First-principles data

PBEsol on r2SCAN+rVV10 geometries gives a free-standing (011) film of 8 cation layers cut from polar orthorhombic (Pca21) HfO2 (polar axis c, with 3 HF taken up on each face per 37 Å² cell) (remark: not checked against measurements; includes the effect of the field from its faces' net charge) a surface excess energy per unit area relative to the parent crystal and gaseous HF at 0 K, averaged over both sides of -0.700 J m⁻² and an energy above the monoclinic bulk (space group P21/c), with HF referenced to the free molecule at 0 K of -142.9 meV per cation.
one-shot HSE06 on r2SCAN+rVV10 orbitals and geometries gives a T-phase (P42/nmc) ZrO2 (001) film with 6 layers of metal ions and vacuum on both sides (1 oxygen per 26 Å² of each face exchanged for 2 fluorine apiece, indices for lattice parameters 3.6, 3.6 and 5.2 Å) (remark: not checked against measurements; the film left that phase as it relaxed, and what it became depends on the search) an excess energy normalised to surface area, averaged over both sides, taking the crystal and free HF and H2O at 0 K as zero of -0.245 J m⁻², a relative energy ΔE with the bulk m-phase (P21/c) and isolated HF and H2O at 0 K as reference states of 30.6 meV per cation and a substitution energy per O replaced with 2 F, relative to the clean slab, with HF as reactant and H2O as by-product (negative if exothermic) of -2.443 eV.
one-shot HSE06 on r2SCAN+rVV10 orbitals and geometries gives an unsupported w-ZnO(0001) film (P6_3mc, 2 cation layers) (2×2 cell, with 1 × (O²⁻ added on the positive face and O²⁻ taken off on the negative face) per 36 Å² cell, faces named by its polarization as cut) (remark: not checked against measurements; the film left that phase as it relaxed, and what it became depends on the search; the phase may yet survive in DFT) a slab energy in excess of the bulk crystal divided by the total area of both surfaces of 0.651 J m⁻² and a total energy minus that of bulk wurtzite (B4, P63mc) of 367.2 meV per cation.
PBEsol on r2SCAN+rVV10 geometries predicts that a free-standing (100) film of 8 cation layers cut from tetragonal (P42/nmc) Hf0.5Zr0.5O2 (indexed on a 3.6 × 3.6 × 5.2 Å cell, Hf and Zr in alternate planes, 1×2 cell, bare) (remark: not checked against measurements; the film left that phase as it relaxed, and what it became depends on the search) has a slab energy in excess of the bulk crystal divided by the total area of both surfaces of 1.210 J m⁻², a ΔE_tot w.r.t. the bulk P21/c phase of 456.7 meV per cation and a magnitude of the vacuum potential step across the slab of 0.00 eV.